Calculated properties

At the a search for surface states (r2SCAN) level, AlInP$_{2}$ in P$\bar{4}$m2, #115 (remark: may differ on a face or cut of like energy) shows a computed band gap narrowing due to unoccupied surface states of 0.63 eV, a computed extent of occupied surface states into the band gap of 0.04 eV and a computed total in-gap energy width of surface states of 0.67 eV.
According to a search for surface states (r2SCAN), MgAg$_{2}$GeTe$_{4}$ in I$\bar{4}$2m, #121 (remark: a narrow gap among heavy atoms, without spin-orbit coupling) has a computed band gap narrowing due to unoccupied surface states of 0.00 eV, a computed extent of occupied surface states into the band gap of 0.00 eV and a computed total in-gap energy width of surface states of 0.00 eV.
At the a search for surface states (r2SCAN+rVV10) level, Ag$_{2}$SiS$_{3}$ in P2$_{1}$/c, #14 shows a computed band gap narrowing due to unoccupied surface states of 0.00 eV, a computed extent of occupied surface states into the band gap of 0.00 eV and a computed total in-gap energy width of surface states of 0.00 eV.
According to a search for surface states (r2SCAN), SnSr$_{2}$O$_{4}$ in P4$_{2}$/ncm, #138 has a computed band gap narrowing due to unoccupied surface states of 0.09 eV, a computed extent of occupied surface states into the band gap of 0.19 eV and a computed total in-gap energy width of surface states of 0.28 eV.